First-principles data

According to r2SCAN, FeMo4V5 [No. 123] has a formation energy from the elements of -0.1 eV per atom.

According to r2SCAN+rVV10, FrNaCdSe2 [I-4m2] has a ⟨q_Bader⟩(Fr) of 0.80 e, a ⟨q_Bader⟩(Na) of 0.81 e, a ⟨q_Bader⟩(Cd) of 0.65 e and a ⟨q_Bader⟩(Se) of -1.13 e.

According to r2SCAN+rVV10, C5H5NICl [P21/m] has an energy above the convex hull of 253 meV/atom, a cohesive energy E_c of 4.54 eV per atom, a density of 2.23 g/cm³ and a formation energy E_f calculated with spin–orbit coupling (SOC) of -0.095 eV per atom.

At the r2SCAN+U level, trirutile Cr2TeO6 shows a ratio of bulk modulus to shear modulus of 1.90, a compressional wave velocity of 8.08 km/s, a sound velocity v_T (shear mode) of 4.50 km/s, a Debye velocity of 5.01 km/s, a Debye temperature of 682 K and a theoretical minimum κ_L of 2.0 W/mK.

According to r2SCAN, Ta3O2 [Aem2] has a theoretical band gap with SOC of 0.00 eV.

According to r2SCAN, Ga8Ru3Y3 [No. 71] has a resistivity × MFP, worst axis of 44.3 ×10⁻¹⁶ Ω m².

According to r2SCAN, InYTeO6 [No. 163] has a theoretical E_g (direct) of 3.63 eV and a theoretical band gap with SOC of 3.61 eV.

According to r2SCAN, the 99Ru Mössbauer spectrum of Rh4RuHf5 [No. 123] has a Ru IS vs. Ru metal of -0.07 mm/s, a Ru quadrupole coupling constant of 0.11 mm/s, an EFG tensor eigenvalue V_zz for Ru of 1.38 ×10²¹ V/m² and an asymmetry parameter η of the Ru EFG tensor of 0.00.

At the r2SCAN level, SnGa2In2 [No. 12] shows a N(E_F) with SOC of 0.38 per eV per atom.

According to HSE06, RhTe6Cl3 [No. 167] has a theoretical E_g (direct) of 1.82 eV, a theoretical band gap with SOC of 1.31 eV and a theoretical SOC-corrected minimum direct gap of 1.36 eV.

According to r2SCAN+rVV10, ZnYRbCl6 [No. 163] has a mean atomic volume of 30 A^3/atom.

According to r2SCAN+rVV10 shifted to the HSE06 gap, KNaZnTe2 [C2/c] has a theoretical absorption onset energy minus bandgap of 0.15 eV, a direct absorption edge (α = 10 μm⁻¹) of 3.31 eV, a coefficient of direct absorption for 589 nm light of 0.00 per μm and an ideal solar conversion efficiency of a 0.5 micron thick PV cell without phonon-assisted absorption of 7.1 %.